Simulation summary

[PBEsol+D3(BJ)] Al1 Cu1 F8 K4 (C2/m), O-on-F substitution (OF) (site 5 of 5), doped with 12.5% oxygen (remark: doubtful): net spin magnetic moment per cell = 0.428 μ_B, maximum local spin moment = 0.223 μ_B
[PBE] Al1 N2 Sc1 (P3m1): calculated direct band gap = 3.224 eV
[PET-MAD-S 1.6+D3(BJ) (machine-learned potential)] rock-salt SrO (Fm-3m), (110) face, film 5.4 angstroms in thickness: surface energy per unit area = 1.7 J/m^2
[PBEsol] Hg1 Mg1 Se2 (R3m), (11-20) face, film 10.7 angstroms in thickness: EA = 4.5 eV
[PBE] Al3 Cu1 Pt1 (P-3m1), Pb-on-Al substitution (PbAl) (next to 6 Al, 1 Cu and 4 Pt), substituted fraction x = 1/18: substitution energy E_sub = 2.6 eV
[r2SCAN] As1 Ga1 In2 N2 (C2), O-on-N substitution (ON) (next to 2 Ga and 2 In), substituted fraction x = 1/10 (remark: doubtful: it includes the strain energy of another functional's geometry): substitution energy E_sub = -2.8 eV
[PET-OMat-S (machine-learned potential)] zinc-blende SiGe, P-on-Ge substitution (PGe), substituted fraction x = 1/16: substitution energy E_sub = 0.1 eV
[PBEsol] Fe2 Se1 Te1 (P-6m2), (11-20) face, film 3.9 angstroms in thickness: magnetic moment = 0.7 μB per atom